Compound, Space group, Case, Theory, Remark, Result
HfO₂, P2₁/c, "baddeleyite, a < b < c, β = 100°, uniaxial strain perpendicular to (001), transverse lattice vectors fixed", r2SCAN, -, "lowest vibrational frequency of a small supercell strained 6.8% in tension (rigid translations removed, imaginary shown as negative) 2.18 THz"
NbAs, I41md, "free-standing 1.77 nm thick (001) film, 12 atomic layers, unlike faces with the top one Nb-terminated, with 8.3 O atoms/nm² adsorbed in an ordered layer on the top face, 300 K, current along the more conductive in-plane <100> axis", PBEsol + non-self-consistent spin-orbit coupling on rescaled r2SCAN geometries, not checked against measurements, Sharvin conductance per width GSh/W at a Fermi-level offset of -0.2 eV 7.35 G₀/nm; Sharvin conductance per width GSh/W at a Fermi-level offset of -0.1 eV 6.81 G₀/nm; Sharvin conductance per width GSh/W at a Fermi-level offset of +0.1 eV 5.16 G₀/nm; Sharvin conductance per width GSh/W at a Fermi-level offset of +0.2 eV 5.54 G₀/nm
wurtzite Al₀.₇₅Sc₀.₂₅N doped with 8.33% B on the cation sites, -, "film orientation (0001), biaxial strain +1%, one Al₃₂Sc₁₂B₄N₄₈ SQS, switching path: uniform, via layered hexagonal", LDA, the same calculation in r2SCAN+rVV10 missed its lab check; real films switch at far lower fields, "intrinsic switching field from the maximum slope of the energy path, forward 15.2 MV/cm; Ec,int from the path's maximum slope, backward direction 16.8 MV/cm"
SiHCl₂* dissociation to SiCl₂* + H* at the (110) surface of tungsten, -, -, harmonic transition-state theory on RPBE//rev-vdW-DF2, further bonds break past the saddle, log10 of the forward rate coefficient in s⁻¹ at 200 °C 12.7; log10 of the forward rate coefficient in s⁻¹ at 300 °C 12.8; log10 of the forward rate coefficient in s⁻¹ at 400 °C 13.0; log10 of the reverse reaction rate per site in s⁻¹ at unit coverages and 300 °C 12.7
"silanol-terminated alpha-cristobalite SiO₂ (101) surface, 4.9 OH nm⁻², all single silanols", -, "etch step (*NH)2(*O)SiF + H2O(g) → (*NH)(*O)SiF(OH) + *NH2 (H2O breaking the Si-N back bond; NH in place of two of the site's O neighbours), 1.63 nm² surface cell", transition-state theory on ωB97M-V//r2SCAN+rVV10, r2SCAN+rVV10 missed its lab check on barriers, "log10 of the rate per vacant site in s⁻¹ for barrier crossing from the gas phase, 1 Torr and 25 °C -13.3; log10 of the rate per vacant site in s⁻¹ for barrier crossing from the gas phase, 1 Torr and 250 °C -6.9; log10 of the rate per vacant site in s⁻¹ for barrier crossing from the gas phase, 1 Torr and 600 °C -3.4; log10 of the kinetic constant in s⁻¹ for the adsorbed molecule passing over the barrier at 25 °C -11.5; log10 of the kinetic constant in s⁻¹ for the adsorbed molecule passing over the barrier at 250 °C -1.4; log10 of the kinetic constant in s⁻¹ for the adsorbed molecule passing over the barrier at 600 °C 4.0"
gas-phase reaction Hf(iBu)(OMe)3 → HfH(OMe)3 + Me2C=CH2, -, -, transition-state theory on ωB97M(2)//PBE0-D3(BJ), not checked against measurements, log10(k∞/s⁻¹) at 200 °C -2.0; log10(k∞/s⁻¹) at 300 °C 0.7; log10(k∞/s⁻¹) at 400 °C 2.6
InGaZnO₄, P2/m, "substitutional manganese on the gallium site, Ga and Zn ordered in rows, charge +1, spin 3/2, about Cs symmetry, nucleus: Mn with 5 O at 1.78 to 2.02 Å, part of the defect and with the most spin", HSE06, "transition-metal guests' couplings missed their lab check; the orbital term is left out, and may be large", isotropic part of the manganese-55 hyperfine interaction -117 MHz; A_aniso(⁵⁵Mn) (A∥ = A_iso + 2A_aniso) -9.65 MHz
"HfO₂:Mg (Pca2₁, 3.12% cation-site substitution, 1.56% of O sites vacant for charge balance)", -, "(111) epitaxial film, biaxial strain of -3%, alloy modelled by one Hf₃₁MgO₆₃ SQS, spatially uniform switching via a tetragonal structure", LDA, the same calculation in r2SCAN+rVV10 missed its lab check; real films switch at far lower fields, "intrinsic switching field from the maximum slope of the energy path, forward 11.5 MV/cm; Ec,int from the path's maximum slope, backward direction 8.0 MV/cm"
CCH₂CH₂CH(O)CHC* dissociation to CCH₂CHCH(O)CHC* + H* at the (0001) surface of ruthenium, -, -, optB88-vdW//rev-vdW-DF2, the same calculation in rev-vdW-DF2 missed its lab check, activation energy (Ea) relative to the adsorbed reactant state 1.17 eV
wurtzite GaN, P6₃mc, "substitutional boron on the gallium site complexed with substitutional oxygen on the nitrogen site, q = +1", r2SCAN, -, mean Bader charge per atom for 2 Ga atoms lying 3.9 Å from the defect center 1.61 e; mean Bader charge per atom for 2 N atoms lying 4.2 Å from the defect center -1.61 e
the gas-phase reaction GeH3Me → GeH3 + Me, -, -, a collision-limit estimate on ωB97M(2)//PBE0-D3(BJ), not checked against measurements, log₁₀ of the upper-bound high-pressure-limit rate coefficient in s⁻¹ at 200 °C -18.6; log₁₀ of the upper-bound high-pressure-limit rate coefficient in s⁻¹ at 300 °C -12.2; log₁₀ of the upper-bound high-pressure-limit rate coefficient in s⁻¹ at 400 °C -7.7
dissociation step *Mo(C₆H₆)(CO)₃ → *Mo(CO)₃ + *C₆H₆ on the (110) facet of Mo, -, -, harmonic transition-state theory on rev-vdW-DF2, "this method missed its lab check on barriers; it probably has a faster way to split; only an estimate, as no saddle converged", "log10 of the forward rate coefficient in s⁻¹ at 200 °C 2.4; log10 of the forward rate coefficient in s⁻¹ at 300 °C 4.4; log10 of the forward rate coefficient in s⁻¹ at 400 °C 5.9; log10 of the reverse reaction rate per site in s⁻¹ at unit coverages and 300 °C -3.6; log10 γ at 300 °C, γ = reaction probability per gas-surface collision 0.0"
acid hydrolysis of the Si–O bond in the low-k organosilicate cluster model Si(CH₃)(OH)₂-OSiH₃ by aqueous H₃O⁺, -, "associative pathway, 3 additional explicit waters, etchant concentration 1 mol/L", PBE0-D3(BJ)/SMD//B3LYP-D4, "this method missed its lab check; probably too high, as the hydronium must stay beside the bond", "G(reactant complex) − G(separated reactants) at 25 °C 23.6 kJ/mol; Gibbs energy change at 25 °C on going from the separated reactants to transition state 1 (Si-O formation accompanied by 2 H transfers) 87.1 kJ/mol; G(adduct intermediate) − G(separated reactants) at 25 °C 87.5 kJ/mol; ΔG(separated reactants → TS2) for Si–O bond cleavage with transfer of hydrogen at 25 °C 86.7 kJ/mol; G_rel of the product complex (25 °C, reference: infinitely separated reactants) 36.1 kJ/mol"
beta-Si₃N₄, -, "interstitial aluminum, q = +3", PBEsol, -, d(Al–N) for the 6 closest N atoms 2.27 Å; longitudinal force constant ΦL(Al–N) for the 6 N atoms nearest to Al -1.6 eV/Å²
"Mn:HfO₂ in the antipolar Pbca phase, 9.38 cation% Mn, with compensating V_O on 4.69% of O sites", -, "stress-free, Hf₂₉Mn₃O₆₁ SQS supercell, one configuration", r2SCAN+rVV10, not checked against measurements; the polar phase is strongly distorted, "energy difference from the polar Pca2_1 phase, E − E(Pca2_1) -9.6 meV per formula unit"
Cu, Fm-3m, "adsorbed atomic H on the (111) surface, unreconstructed, with the A step (close-packed, with a square microfacet), on the vicinal (557) surface with terraces 12.4 Å wide, one H per 7.6 Å of step, with H at the step, in an fcc hollow, bonded to 1 Cu of the terrace and 2 Cu of the step's foot", PBEsol, -, "height relative to the unrelaxed step edge -1.09 Å; signed horizontal distance from the ideal, unrelaxed step edge (downhill positive) 2.29 Å; nearest H–Cu separation 1.70 Å"
amorphous In-Zn oxide (In:Zn = 1:1), -, "Zn atom (neighbours O at 1.97, 2.00 and 2.07 Å; H at 1.65 Å; nearest metal Zn at 2.67 Å; 1.65 Å from the defect) at interstitial H (charge -1; as H on metal; nearest metals Zn at 1.6 Å, In at 1.9 Å, Zn at 2.4 Å, Zn at 2.7 Å and In at 2.8 Å)", HSE06 ΔSCF on r2SCAN geometries, "not checked against measurements; a learned potential made the glass; usually not the lowest form at this charge; without the cell's charged background, about 0.2 eV higher per unit of positive charge", zinc 2p core-level binding energy minus its mean value in the film without defects 0.19 eV
CCCCC* → CCC* + C2* reaction on aluminum-terminated γ-TiAl(110), -, -, RPBE//rev-vdW-DF2, not checked against measurements, reaction energy with each species adsorbed separately 0.25 eV
gas-phase reaction CH3F → CH2F + H, -, -, ωB97M-V//PBE0-D3(BJ), not checked against measurements, "heat of reaction, ΔH, at 298 K 420.3 kJ/mol"
an extra Ga atom in amorphous silicon oxycarbide with 9% C and no H, -, "charge +1, mean over cells", r2SCAN, the glass is a bond-switching model, atoms-in-molecules charge of Ga in the pre-migration state 0.88 e; total magnetic moment in the initial state of migration 0 μ_B; shortest interatomic distance to Ga in the initial state of migration 2.46 Å; host strain energy at the start of the migration path 0.29 eV
the gas-phase dissociative ionization e⁻ + RhH(CO)2 → RhH(CO)⁺ + CO + 2 e⁻, -, -, B2GP-PLYP-D3(BJ)//ωB97X-D3(BJ), not checked against measurements, "Eth (thermochemical, 0 K) 10.05 eV"
V_O+H complex in a-InGaO with In:Ga = 1:5, -, "Ga–H–Ga bridge in charge state +1, bonds of 1.67 and 1.76 Å, min. H···O separation 2.59 Å", r2SCAN, a learned potential made the glass; this method's wavenumbers just missed their lab check, ω_max of H (harmonic) 1596 cm-1; Bader charge of H -0.45 e
alpha-Al2O3, R-3c, "P on Al's site, net spin 0 μB at charge -2 and 1 μB at charge -3", DD-r2SCAN, "a lower electronic state was found; one charge is never the lowest (negative U); the carrier changes its orbital on the way; such barriers missed their lab check, and real ones can be far lower", electron capture barrier from Marcus theory (initial charge state -2) 0.02 eV
the gas-phase ligand exchange TiI4 + Al(CH3)3 → Ti(CH3)I3 + Al(CH3)2I, -, -, CCSD(T)//ωB97X-D3(BJ), not checked against measurements, reaction enthalpy ΔHr (298 K) 2.1 kJ/mol